According to AM05, a (001)-oriented FeCo3 surface (#15) (t_film = 8.1 Å) has a net magnetization of 1.83 Bohr magnetons per atom.
At the HSE03 level, the (11-20) surface of VSe (P63/mmc) (5.5 Å film) (remark: not the ground state) shows a net magnetization of 0.35 Bohr magnetons per atom.
According to PBE, a (110)-oriented Fe2CoNi surface (#47) (t_film = 4.1 Å) has a net magnetization of 2.05 Bohr magnetons per atom.
According to WC, Co (#225) has a net magnetization of 1.59 Bohr magnetons per atom. When it is measured, the saturation moment per atom is 1.7 μB (fcc, bulk phase value).
According to LDA, the (101) facet of tetrataenite (NiFe) (t_film = 6.2 Å) has a net magnetization of 1.68 Bohr magnetons per atom.
At the optB88-vdW level, Co2B (#140) shows a net magnetization of 0.56 Bohr magnetons per atom. In the lab, Co2B (I4/mcm) shows a saturation moment per atom of 0.507 μB (Al2Cu type, bulk magnetic measurements).
At the AM05 level, a (110) film of MoCoSi (about 8 Å thick (on the ordered crystal's own axes), with Pt for the outermost Co) shows a net magnetization of 0.14 Bohr magnetons per atom.
According to HSE06, a (100)-oriented TiBrCl surface (#129) (t_film = 9.2 Å) has a net magnetization of 0.67 Bohr magnetons per atom.
According to PBE, RuFe (#221) has a net magnetization of 1.50 Bohr magnetons per atom.
At the PBE level, a (100)-oriented IrCo2Pt surface (#119) (t_film = 3.7 Å) shows a net magnetization of 1.18 Bohr magnetons per atom.
According to PBEsol, the (010) surface of VMo2GeSi5 (Cm) (9.0 Å film) has a net magnetization of 0.05 Bohr magnetons per atom.
At the r2SCAN level, Ta3Nb3Fe7 (R3m) shows a net magnetization of 1.08 Bohr magnetons per atom.
According to PBEsol, the (0001) surface of corundum V2O3 (R-3c) (9.5 Å film) has a net magnetization of 0.52 Bohr magnetons per atom.
According to PBE, the (11-20) surface of MgNiO2 (R-3m) (6.0 Å film) has a net magnetization of 0.45 Bohr magnetons per atom.
According to PBEsol, a (110)-oriented fct PtFe surface (t_film = 7.6 Å) has a net magnetization of 1.70 Bohr magnetons per atom.
According to r2SCAN, CaMnBi2 (#129) (remark: not the ground state) has a net magnetization of 1.09 Bohr magnetons per atom.